crystal; symmetry; case; method; result
NbSi7C8; P3m1; +3% biaxial strain in the (0001) plane; GFN1-xTB (tight binding); DOS within ~0.4 eV of EF 0.206 states/eV per atom
hcp Mg; -; +2.25% strain along the [11-20] axis, no transverse cell relaxation; DFT-LDA; "DOS within ~0.2 eV of EF 0.418 states/eV per atom; applied uniaxial stress (σ > 0 for tension) 1.106 GPa"
monoclinic SnVS4; P2/m; under biaxial strain of +3% in the (100) plane; PBE+D3(BJ); "maximum distance from V to its first-shell neighbors 2.419 Å; relative change in the (100) interplanar spacing -2.717 %"
tetragonal TiZrO4; I-4m2; under biaxial strain of +2% in the (001) plane, other dimensions fixed; PBEsol+D3(BJ)-ATM; average electron effective mass 0.74 m0